Computed values

ordered In$_{0.25}$Ga$_{0.25}$Sc$_{0.5}$N in P3m1, no. 156
functional: r2SCAN
calculated band gap: 1.75 eV

GeBiSbTe4, sheet
functional: PBE
calculated band gap: 0.34 eV